Crystal; Symmetry; Theory; Remark; Formation energy per atom [eV atom⁻¹]
CuLaO₂; No. 194; PBEsol; -; -2.36
ZrHf4Co; P4/mmm; PBEsol; -; -0.12
C₂CoLa; No. 76; optPBE-vdW; doubtful: it includes the strain energy of another functional's geometry; -0.41
B₂Co₃Pt; No. 42; PET-OMat-S (machine-learned potential); -; -0.15
CrFe₅Pd₂; No. 139; r2SCAN; doubtful: the cells may be in different spin or electronic states, so their differences needn't come from the stated change; 0.12
La2Pd4Pt2In; C2/m; PBEsol; -; -0.76
BaLuO₈P₂; No. 164; r2SCAN; -; -2.94
Al₂La₃O₉Y; No. 156; HSE06; -; -3.05
RuSn₂; No. 123; MACE-MPA-0 (machine-learned potential); -; -0.12
Ni5Si; P-62m; PET-OMat-S (machine-learned potential); -; -0.26
Ga₄Ge₂La₂Rh; No. 139; HSE06; doubtful: it includes the strain energy of another functional's geometry; -0.79
AlHf₂; No. 63; HSE06; -; -0.25
NbO₅P; No. 129; HSE06; -; -2.66
BaMoSe₃; No. 194; HSE06; doubtful: it includes the strain energy of another functional's geometry; -1.17
Rb6Fe2O5; Cm; r2SCAN; -; -1.44
BaCaO₆Ta₂; No. 123; r2SCAN+rVV10; doubtful: it includes the strain energy of another functional's geometry; -3.17
MgSe₂Te₃Zn₄; No. 160; PBEsol; -; -0.54
Bi₂PdU; No. 129; PBEsol; -; -0.15
GaGe₂LiRh₄; No. 123; LDA; doubtful: it includes the strain energy of another functional's geometry; -0.62
AgCu₂Se₄Sn; No. 121; r2SCAN; -; -0.31
Sc₃Te₄; No. 12; PBEsol; -; -1.25
Cd₂MgS₅Sn₂; No. 166; LDA; doubtful: it includes the strain energy of another functional's geometry; -0.73
Bi2SSeTe; Pm; r2SCAN+rVV10; doubtful: it includes the strain energy of another functional's geometry; -0.40
NiPt₅Sb; No. 123; PET-OMat-S (machine-learned potential); -; -0.15
AlAsGa₆P₆; No. 160; PBEsol; -; -0.41
C₄H₆Se₄; No. 14; rVV10; -; 0.11
InN₂Sc; No. 156; PBEsol; -; -0.89
Fe₇Ga; No. 139; rMS-RPBEl; doubtful: it includes the strain energy of another functional's geometry; -0.08
AlFe₂GaHf₂Ir₂; No. 115; r2SCAN; -; -0.67
AlC₂Cr₂Ti; No. 194; r2SCAN+rVV10; -; -0.46
Sr2PtIn3Ga4; P-4m2; optB88-vdW; -; -0.43
V3InN; Cmcm; r2SCAN+rVV10; doubtful: it includes the strain energy of another functional's geometry; -0.58